Computed values

With MS-B86bl, we obtain for monoclinic V-Al compound V<sub>2</sub>Al<sub>3</sub> [C2/m, No. 12] a density of states within about 0.4 eV of the Fermi energy of 0.433 states/eV per atom.
With DFT (LDA), we obtain for the (100) surface of CoAlGe [P4/nmm] (7.8 Å film) (remark: doubtful: it includes the strain energy of another functional's geometry) a surface energy σ of 1.68 J/m^2.
Calculations on cobalt on the iron site (Co<sub>Fe</sub>) in rhombohedral strontium scandium iron oxide SrSc<sub>2</sub>FeO<sub>6</sub> [R-3, No. 148] (substituted fraction x = 1/4) with DFT (r2SCAN) yield a length of lattice vector a of 5.644 angstrom, a length of lattice vector c of 13.94 angstrom, a ⟨d<sub>NN</sub>⟩ (dopant site, 6-fold coordination) of 2.014 angstrom and a relative change in volume per atom of -0.148 %.
With AM05, we obtain for Ba3Mg2Cu2Sb4 [P-3m1] a calculated energy gap between occupied and unoccupied states of 0.188 eV.
Calculations on the (100) surface plane of tetragonal tantalum vanadium silicide TaVSi [P4/nmm, No. 129] (thickness t = 5.3 Å) with DFT (r2SCAN) yield a surface energy σ of 2.94 J/m^2.
Calculations on Na2Li2IrO4 [C2/m] with DFT (LDA) yield a magnetic moment of 0.11 μB/atom.
With DFT (r2SCAN), we obtain for AgAu3O6 [P1] a ΔH<sub>mix</sub> relative to Ag<sub>2</sub>O<sub>3</sub> (Fdd2) and Au<sub>2</sub>O<sub>3</sub> (Fdd2) of -9.901 meV atom⁻¹.
With PET-MAD-S 1.6 (machine-learned potential), we obtain for rhombohedral yttrium scandium indium nitride YSc<sub>2</sub>In<sub>2</sub>N<sub>5</sub> [R3m, No. 160] a G<sub>H</sub> of 118.9 GPa, an E<sub>Hill</sub> of 292.3 GPa, a stiffness matrix element C11 of 355.1 GPa, a stiffness matrix element C12 of 101.3 GPa, a stiffness matrix element C13 of 85.75 GPa and a stiffness matrix element C33 of 363.6 GPa.
Calculations on Zr2TiGe2 [P4/mbm] with TPSS yield a calculated VBM–CBM gap of 0.00 eV.
Calculations on a neutral nickel-on-indium antisite (Ni<sub>In</sub>) (next to 6 In, 2 Ni and 6 Rh) in monoclinic Rh-Ni-In compound Rh<sub>5</sub>NiIn<sub>6</sub> [P2/m, No. 10] (24-atom simulation cell) with WC yield a density of states within about 0.4 eV of the Fermi energy of 0.560 states/eV per atom.
Calculations on the (11-20) surface plane of rhombohedral indium nickel oxide InNiO<sub>3</sub> [R3c, No. 161] (thickness t = 7.8 Å) with PBEsol+U (remark: doubtful: it includes the strain energy of another functional's geometry) yield a surface energy σ of 1.25 J/m^2.
With PBEsol+DMFT, we obtain for oxygen on the nitrogen site (O<sub>N</sub>) (site 2 of 5) in rhombohedral Hf<sub>3</sub>Ti<sub>4</sub>C<sub>2</sub>N<sub>5</sub> [R3m, No. 160] (20% O-doped) a largest long-lived d-shell local moment in the paramagnetic state of 0.201 μB and a maximum instantaneous local moment of a d shell of 1.498 μB.